## dissociation of SiCl<sub>4</sub>* into SiCl<sub>3</sub>* and Cl* on the Si-terminated (112) surface of tetragonal WSi<sub>2</sub> precovered with 4.8 Cl atoms/nm², in-plane cell area 1.24 nm²
harmonic transition-state theory on RPBE//rev-vdW-DF2 results
remark: the surface itself rearranges; the layer rearranges into a higher form than its reference, and a lower one may exist; the barrier may be too high, as the path starts above the reactants' lowest state
lg(k<sub>rev</sub>/s⁻¹) at 300 °C, site-normalised, unit coverages: -2.0

## decomposition of SiH<sub>2</sub>Cl<sub>2</sub>* to SiHCl<sub>2</sub>* + H* over silicon-terminated Mo<sub>3</sub>Si(110) with preadsorbed bromine (7.4 atoms/nm²), in-plane cell area 1.35 nm²
harmonic transition-state theory on rev-vdW-DF2 results
remark: this method missed its lab check on clean surfaces' barriers; an adsorbed state may be short-lived; the saddle has no imaginary mode on a rigid slab; the layer rearranges into a higher form than its reference, and a lower one may exist
lg(k<sub>rev</sub>/s⁻¹) at 300 °C, site-normalised, unit coverages: 11.4

## Mo(NH<sub>3</sub>)(PF<sub>3</sub>)<sub>2</sub>* dissociation to Mo(PF<sub>3</sub>)<sub>2</sub>* + NH<sub>3</sub>* on β-Mo<sub>2</sub>N(001) (Mo/N termination)
harmonic transition-state theory on RPBE//rev-vdW-DF2 results
remark: the program warned about an electronic state
lg(k<sub>rev</sub>/s⁻¹) at 300 °C, site-normalised, unit coverages: 8.9

## SiCl<sub>4</sub>* → SiCl<sub>3</sub>* + Cl* on the Ni-terminated δ-Ni<sub>2</sub>Si(100) surface (b < a < c setting) with 13.4 Si/nm² preadsorbed, in-plane cell area 1.05 nm²
harmonic transition-state theory on r2SCAN+rVV10//rev-vdW-DF2 results
remark: the same calculation in rev-vdW-DF2 missed its lab check on clean surfaces' barriers; the surface itself rearranges; the saddle is mainly another motion than the bond's breaking
lg(k<sub>rev</sub>/s⁻¹) at 300 °C, site-normalised, unit coverages: -9.9

## decomposition of Si<sub>2</sub>H<sub>6</sub>* to SiH<sub>3</sub>SiH<sub>2</sub>* + H* over silicon-terminated CoSi<sub>2</sub>(111) with preadsorbed cobalt (5.4 atoms/nm²), in-plane cell area 1.12 nm²
harmonic transition-state theory on r2SCAN+rVV10//rev-vdW-DF2 results
remark: the same calculation in rev-vdW-DF2 missed its lab check on clean surfaces' barriers; may include the slab's own magnetism; no saddle was found on the path; may be too fast, as any rise to the separated fragments isn't counted; a reactant or product has no intact minimum
lg(k<sub>rev</sub>/s⁻¹) at 300 °C, site-normalised, unit coverages: 5.4

## bimolecular surface reaction of Al(CH<sub>3</sub>)<sub>3</sub> and WO<sub>2</sub>Cl<sub>2</sub> adsorbates to Al(CH<sub>3</sub>)<sub>3</sub>Cl and WO<sub>2</sub>Cl adsorbates on the (110) face of tungsten
harmonic transition-state theory on RPBE//rev-vdW-DF2 results
remark: a bond is so stretched that an adsorbate may be little more than its pieces; close to its periodic image, so may depend on the cell's size; only an estimate, as no saddle converged; further bonds break past the saddle
lg(k<sub>rev</sub>/s⁻¹) at 300 °C, site-normalised, unit coverages: -11.6

## reaction TiCpCl3* + SiCl3* → TiCpCl2* + SiCl4* on Si-terminated C49-TiSi2(021) (axes a < c < b)
harmonic transition-state theory on RPBE//rev-vdW-DF2 results
remark: the surface itself rearranges; a lower path, on which other bonds change too, may exist
lg(k<sub>rev</sub>/s⁻¹) at 300 °C, site-normalised, unit coverages: -8.0

## reaction Rh(cyclo[CCH2CH2CHCHCH2CH2CH])(acac)* → Rh(acac)* + cyclo[CCH2CH2CHCHCH2CH2CH]* on Rh(211), acac: acetylacetonate
harmonic transition-state theory on r2SCAN+rVV10//rev-vdW-DF2 results
remark: the same calculation in rev-vdW-DF2 missed its lab check on barriers; the slab's lower magnetic state isn't used
lg(k<sub>rev</sub>/s⁻¹) at 300 °C, site-normalised, unit coverages: 8.3